formula & symmetry & case & method & WF [eV] \\
\hline
SnVO$_{4}$ & Cmmm & (0 2 1) surface & r2SCAN & 4.80 \\